## columbium [Im-3m], step edge parallel to [1-11] between (110) terraces, unreconstructed monatomic step, vicinal (6 5 -1) surface, terrace width 14.8 Å, Nb atom with coordination number 12 (cutoff 3.41 Å)
DFT (PBEsol) results
outward displacement from the bulk position normal to the vicinal surface: 0.05 Å
average bond length change relative to bulk: 0.1 %
occupied d-band center relative to the Fermi level: -1.56 eV

## aqueous conversion of [Zn(C3H2O4)2(H2O)]²⁻ (trigonal bipyramidal, singlet, ligand bound by 4 carboxyl O) to [Zn(C3H2O4)2(H2O)2]²⁻ (trigonal bipyramidal, singlet, ligand bound by 3 carboxyl O), balanced by liquid water; ligand, in any protonation state: malonate
PBE0-D3(BJ)/SMD//B3LYP-D4 with no outer waters results
remark: not checked against measurements
ΔG° at 25 °C: 15.0 kJ/mol

## amorphous InGaZnO4 of low density (4.75 g/cm³), O atom (bonded to 2 In and 1 Zn at 1.82 to 2.12 Å), defect-free, quenched sample 7
HSE06 on r²SCAN geometries results
remark: such values missed their lab check; a learned potential made the glass; the sign means little, as η is near 1
NQCC C_Q for ¹⁷O: 2.87 MHz

## thermal (plasma-free) ALD of Mo on the (110) face of molybdenum with each Mo((CH3)3CN)2(N(CH3)2)2 dose followed by a dose of O2, doses: 10 Pa for 2 s then 100 Pa for 10 s, with 5 s purges
a mean-field microkinetic model on r²SCAN+rVV10//rev-vdW-DF2 (worse than guessing on published processes) results
remark: this model missed its lab check; the model has no sink for the precursor's carbon, so any that stays limits growth; saturation is unsure, as dense layers rebuild the surface; no growth of Mo, with solid MoO2 favoured; that may be false, as this functional puts deposition too far uphill
net Mo deposition per ALD cycle at 100 °C: 0.00 atoms/nm²
net Mo deposition per ALD cycle at 200 °C: 0.00 atoms/nm²
net Mo deposition per ALD cycle at 300 °C: 0.00 atoms/nm²
net Mo deposition per ALD cycle at 400 °C: 0.00 atoms/nm²

## ruthenium monoaluminide [Pm-3m], step edge parallel to [1-10] between (110) terraces, one-layer step without reconstruction, taken from a (2 2 -1) vicinal with 6.0 Å terraces, most stable PBEsol edge at the centre of the chemical potential window, lowest coordination at Al (CN 7), 0.5 more Al per period along the step than bulk and terraces account for
LDA on rescaled PBEsol geometries results
remark: such dipoles came out smaller than the few measured ones
step dipole moment per repeat unit (positive when it reduces the work function): 0.121 D

## gas-phase reaction Fe(CO)4(PH3) → Fe(CO)4 + PH3
PBE0-D3(BJ) results
remark: this method missed its lab check; a ground state's spin is unsure
bond dissociation enthalpy at 298 K: 131.8 kJ/mol
entropy change of the reaction at 298 K and 1 bar: 179 J/(mol K)

## bare copper(111), H2 adsorbed on a full inhibitor layer of pyrrole (bound by pyrrole → C4H4N* + ½ H2; 4.0 per nm²), surface cell area 1.48 nm², p = 10 Pa
transition-state theory on rev-vdW-DF2//r²SCAN+rVV10 results
remark: r2SCAN+rVV10 missed its lab check on layers' densities and losses
lg θ_eq for molecular adsorption at 250 °C, with no reactions considered: -7.0

## otherwise clean Si(001)-2×1, with one Ga atom in the nearest like top site that isn't bonded to the site, reaction Cl* + H* → HCl(g) (recombinative desorption) at neighbouring atoms of two dimers in one row (Si-Cl and Si-H), 2.36 nm² cell
r²SCAN+rVV10 results
remark: not checked against measurements
energy change of reaction, final state = separated products: 2.80 eV
ΔE_rxn (adsorbed products, before desorption): 2.43 eV
desorption energy of the volatile product: 0.38 eV

## the aqueous cleavage of the Ga-P bond of Ga(OH)2(H2O)-PH2 (a cluster model of GaP) by OH⁻, 2 further explicit waters, etchant at 1 mol/L, hydrolysis
ωB97M-V/SMD//B3LYP-D4 results
remark: this method missed its lab check; the metal has fewer neighbors than in many solids, so may react far more easily than its film; the metal may hold too few waters; ωB97M-V's barriers on metals are below measured ones
gas-phase electronic component of the free-energy barrier at 25 °C: 104.4 kJ/mol
implicit solvation contribution to the free energy barrier at 25 °C: -8.1 kJ/mol
zero-point energy contribution to the Gibbs free energy of activation at 25 °C: -4.2 kJ/mol
thermal enthalpy contribution to the Gibbs free energy of activation at 25 °C: -1.4 kJ/mol
entropic contribution (−TΔS‡) to the Gibbs free energy of activation at 25 °C: 3.5 kJ/mol

## monoclinic ZrO2 (P21/c) alloyed with Ge at 6.25% of the metal sites, epitaxially strained to the (111) plane of the polar phase at -2% biaxial strain, in its own lowest-energy orientation, single Zr30Ge2O64 SQS
r²SCAN+rVV10 results
remark: the monoclinic phase is strongly distorted
mean net Bader charge of Ge: 2.53 e
mean net Bader charge of Zr: 2.69 e
mean net Bader charge of O: -1.34 e

## amorphous Ga-Zn-O with Ga:Zn = 2:1, Ga atom (bonded to 5 O; to 4 O without the defect; 2.91 Å from the defect) at interstitial H (charge -1; as a hydroxyl; nearest metals Ga at 2.4 Å, Zn at 2.4 Å, Ga at 2.7 Å, Ga at 2.9 Å and Ga at 2.9 Å)
DFT (r2SCAN) results
remark: not checked against measurements; a learned potential made the glass; metals trap two of the electrons, and in HSE06 such forms are almost never as stable as charge +1; includes a lasting rearrangement of the glass; without the cell's charged background, about 0.2 eV higher per unit of positive charge; with the core hole its sign may differ
Ga 1s BE shift (initial state only) vs. mean Ga BE of the defect-free film: -0.37 eV
ΔE_B(Ga 1s, initial state) with respect to the same site in the defect-free cell: -0.30 eV

## bare NiAl (110) substrate, C atom (bonded to 2 H, N and C; one of 2 alike) of intact adsorbed HNEt2, surface coverage 1.08 nm⁻²
r²SCAN ΔSCF on r²SCAN+rVV10 geometries results
remark: its lab check passed, but had no case like this; the hole is probably overscreened in this small cell
BE(C 1s) relative to the Fermi edge with single-line experimental calibration: 286.01 eV

## tetragonal (P42/nmc) HfO2 with Sr on 6.25% of the cation sites and compensating vacancies on 3.12% of the O sites, with the dopants filling adjacent cation planes in turn, normal to the polar phase's c axis, stress-free, Hf30Sr2O62 cell
DFT (PBEsol) results
remark: not checked against measurements; the tetragonal cell is distorted, and is tetragonal only on average
theoretical bandgap energy (counting any defect levels): 4.07 eV

## amorphous indium gallium zinc oxide with an atomic ratio of In:Ga:Zn = 2:1:1, In atom (bonded to 5 O; 2.87 Å from the defect) at an O vacancy (charge +2; the missing O was bonded to 3 In and 1 Zn; nearest metals Zn at 2.1 Å, In at 2.2 Å, In at 2.8 Å, In at 2.9 Å and Ga at 3.1 Å)
DFT (r2SCAN) results
remark: not checked against measurements; a learned potential made the glass; includes a lasting rearrangement of the glass; without the cell's charged background, about 0.2 eV higher per unit of positive charge; with the core hole its sign may differ
In 1s BE shift (initial state only) vs. mean In BE of the defect-free film: 0.30 eV
ΔE_B(In 1s, initial state) with respect to the same site in the defect-free cell: 0.15 eV

## thermal NiSi ALD (substrate: Ni/Si-terminated NiSi(111), sequence: Ni(CH2CHCH2)Cp/purge/SiH2Cl2/purge), doses: 10 Pa for 2 s then 100 Pa for 10 s, with 5 s purges
a mean-field microkinetic model on r²SCAN+rVV10//rev-vdW-DF2 (worse than guessing on published processes) results
remark: this model missed its lab check; the model has no sink for the precursor's carbon, so any that stays limits growth; no growth of NiSi, with solid C favoured; that may be false, as this functional puts deposition too far uphill; not yet steady
net Ni deposition per ALD cycle at 200 °C: 0.017 atoms/nm²
net Si deposition per ALD cycle at 200 °C: 0.0082 atoms/nm²
net Ni deposition per ALD cycle at 300 °C: 0.013 atoms/nm²
net Si deposition per ALD cycle at 300 °C: 0.0054 atoms/nm²
net Ni deposition per ALD cycle at 400 °C: 0.0095 atoms/nm²
net Si deposition per ALD cycle at 400 °C: 0.016 atoms/nm²

## otherwise Cl-passivated Si(001)-(2 × 1) surface, reaction Si3H8(g) → Si2H5* + SiH3* (dissociative adsorption) at the two atoms of one dimer (bare Si and bare Si), A_cell = 2.36 nm²
r²SCAN+rVV10 results
remark: this method missed its lab check on barriers
E_act (adsorbed reactants → TS): 0.38 eV
E_TS relative to the separated reactants: -0.37 eV
energy barrier in the reverse direction: 2.39 eV
maximum cumulative rise in energy from any state to a later one on the reaction profile, net of any dips: 0.38 eV

## bare tungsten(110), inhibitor layer of imidazole (bound by imidazole → C3H3N2* + ½ H2), in-plane cell area 1.48 nm²
rev-vdW-DF2//r²SCAN+rVV10 results
remark: r2SCAN+rVV10 missed its lab check on layers' densities and losses
coverage at saturation, defined by site exhaustion or by further molecules gaining over 2.0 eV less than the first: 6.1 molecules per nm²

## amorphous SiO2 with 4.1×10¹⁴ OH/cm², reaction [C2H3O2]* + HfCpCl3 → Cl* + [C2H3O2]Hf(C5H5)Cl2 (HfCpCl3 = trichloro(cyclopentadienyl)hafnium) at a full inhibitor layer of acetic acid (bound by AcOH + OH* → C2H3O2* + H2O; 3.4 per nm²), less one molecule per cell,, in-plane cell area 1.45 nm²
optB88-vdW//r²SCAN+rVV10 results
remark: not checked against measurements; an unconfirmed saddle; one patch of a glass that a learned potential made; the slab has a lower form
TS energy relative to separated reactants: -0.03 eV
surface reaction barrier starting from the adsorbed state: 0.99 eV

## HF attack on a GeCl(OH)2-OGeH3 cluster representing GeO2 with Ge–O bond rupture in aqueous medium, with 3 extra explicit water molecules and 1 M etchant, via an associative route
PBE0-D3(BJ)/SMD//B3LYP-D4 results
remark: this method missed its lab check
ΔG of the product complex vs. separated reactants (25 °C): 12.0 kJ/mol

## the gas-phase dissociative electron attachment e⁻ + Co(acac)3 → Co(acac)2 + acac⁻, acac: acetylacetonato
B2GP-PLYP-D3(BJ)//ωB97X-D3(BJ) results
remark: not checked against measurements
reaction threshold energy from thermochemistry at 0 K: -1.19 eV

## gas-phase reaction Al(CH3CH(CH3)O)(CH3)2 + cyclo[NHSiH2NHSiH2] → Al(cyclo[NSiH2NHSiH2])(CH3CH(CH3)O)(CH3) + CH4, second reactant: a molecular model of a silazane ring of two Si; surface modeled: silicon nitride
ωB97M-V//ωB97X-D3(BJ) results
remark: not checked against measurements; a structure keeps a stray imaginary mode
Δ_rH(298 K): -118.1 kJ/mol
free enthalpy of reaction Δ_rG at 100 °C and 1 bar: -101.1 kJ/mol
free enthalpy of reaction Δ_rG at 200 °C and 1 bar: -95.8 kJ/mol
free enthalpy of reaction Δ_rG at 300 °C and 1 bar: -90.3 kJ/mol
free enthalpy of reaction Δ_rG at 400 °C and 1 bar: -84.6 kJ/mol

## gas-phase reaction HfI4 + cyclo[CH2SiH2CH2SiH2] → Hf(CH2SiH2CH2SiH2I)I3, second reactant: a molecular model of a carbosilane ring of two Si; surface modeled: a low-k organosilicate
transition-state theory with Eckart tunneling on PW6B95-D3(BJ)//ωB97X-D3(BJ) results
remark: not checked against measurements; another of the model's groups binds in the highest saddle, which may lie too low
log10 k_HPL at 100 °C (k in cm³/molecule/s): -25.8
log10 k_HPL at 200 °C (k in cm³/molecule/s): -23.5
log10 k_HPL at 300 °C (k in cm³/molecule/s): -22.0
log10 k_HPL at 400 °C (k in cm³/molecule/s): -21.0

## CH2NC adsorbed on the (010) surface of ScSi with mixed Sc/Si termination (lattice parameters c < a < b)
rev-vdW-DF2 results
shortest C–Si bond length between adsorbate and surface: 1.88 Å
shortest C–Sc bond length between adsorbate and surface: 2.39 Å
shortest N–Sc bond length between adsorbate and surface: 2.23 Å
max. C-N bond length (adsorbate): 1.41 Å
max. C-H bond length (adsorbate): 1.10 Å

## amorphous Al2O3 with 7.2 OH per nm², reaction [C4H12NSi]* + Mo(PhEt)2 → [C4H12NSi]Mo(PhEt)* + PhEt (Mo(PhEt)2 = bis(ethylbenzene)molybdenum) at a full inhibitor layer of bis(dimethylamino)dimethylsilane (bound by SiMe2(NMe2)2 + H* → SiC4H12N* + C2H7N; 1.8 per nm²), less one molecule per cell,, 1.11 nm² cell
rev-vdW-DF2//r²SCAN+rVV10 results
remark: not checked against measurements; one patch of a glass that a learned potential made; the slab has a lower form
reaction energy from the separated reactants to the separated products: 1.78 eV

## t-Hf0.5Zr0.5O2:Sr (P42/nmc) with 9.38% Sr on the cation sublattice and 4.69% charge-compensating V_O on the O sublattice, σ = 0, single SQS configuration, Zr15Hf14Sr3O61
DFT (LDA) results
remark: the same calculation in r2SCAN+rVV10 missed its lab check; the tetragonal cell is distorted, and is tetragonal only on average; the cell is held, and may deform if free; nearer to cubic than to tetragonal
mean static k value at fixed strain: 29.7
smallest principal value of ε_r^S (static): 25.6
intermediate principal value of the clamped static dielectric tensor: 28.6
maximum principal value of the clamped static dielectric tensor (constant strain): 35.0

## bare Rh(111), Ga atom (in C2H5Ga; bonded to C, and to 3 Rh of the surface) of reacted GaEt3 (split into C2H5Ga (on Rh) and 2 × C2H5 (on Rh)), coverage 1.01 per nm²
r²SCAN ΔSCF on r²SCAN+rVV10 geometries results
remark: its lab check passed, but had no case like this; its calibration, in a metal, may not carry over; other products may be lower
BE(Ga 2p3/2) relative to the Fermi edge with single-line experimental calibration: 1116.07 eV

## sphalerite-type GaN with B occupying 20.8% of the cation sublattice, σ = 0, single SQS configuration, Ga38B10N48
DFT (PBEsol) results
remark: the same calculation in HSE06 missed its lab check
theoretical bandgap energy (counting any defect levels): 2.26 eV

## interstitial Na in amorphous La2Si2O7, charge state q = +1, lowest-energy site per supercell, averaged over supercells
DFT (r2SCAN) results
remark: a learned potential made the glass
Q_B(Na): 0.88 e
net spin moment: 0 μ_B

## solid Ti(C5H5)2(OMe)Cl, molecular crystal, space group Pbca, 8 formula units per primitive cell
PBE0-D4//rev-vdW-DF2 results
remark: the same calculation in rev-vdW-DF2 missed its lab check on differences between like compounds
static-lattice sublimation energy: 101.0 kJ/mol
sublimation enthalpy at 298 K, estimated as the static lattice energy magnitude minus 2RT: 96.0 kJ/mol
D4 London dispersion contribution to the sublimation energy (no vibrations): 92.2 kJ/mol

## monoclinic hafnium dioxide, aluminum-aluminum pair (Al_Hf–Al_Hf), charge -2, atom: Al with 6 O at 1.87 to 2.21 Å, part of the defect
r²SCAN ΔSCF results
remark: such values missed their lab check, which had only other elements
Al 2p core-level shift with respect to Al_Hf in the -1 charge state: -0.45 eV
initial-state contribution to the Al 2p core-level shift relative to substitutional Al on the Hf site in charge state -1: -0.48 eV
final-state contribution to the Al 2p core-level shift relative to Al on the Hf site in charge state -1: 0.03 eV

## aluminium nitride, magnesium-boron pair (Mg_Al–B_Al), lowest formation energy configuration for each q
hybrid DFT (HSE06) results
remark: not checked against measurements
change in charged-state formation energy at E_F = VBM, q = +1, hydrostatic ΔV/V = -1.5%: 26 meV
change in charged-state formation energy at E_F = VBM, q = +1, hydrostatic ΔV/V = +1.5%: -34 meV
strain-induced shift in formation energy under -2% in-plane biaxial strain on (001), q = +1, E_F = E_VBM: 2 meV
strain-induced shift in formation energy under +2% in-plane biaxial strain on (001), q = +1, E_F = E_VBM: -67 meV
formation enthalpy change of the defect in charge state +1 with uniaxial loading along [100] to -1% strain, preferred orientation, Fermi energy at the valence-band edge: -61 meV
formation enthalpy change of the defect in charge state +1 with uniaxial loading along [100] to +1% strain, preferred orientation, Fermi energy at the valence-band edge: -40 meV

## dissociation of adsorbed SiF3I into adsorbed SiF3 and an adsorbed I atom on Si-terminated MnP-type RhSi(011) (axes b < a < c)
rev-vdW-DF2 results
remark: this method missed its lab check
transition-state energy relative to the adsorbed reactant: 0.44 eV
TS energy vs. gas-phase reactant: -0.01 eV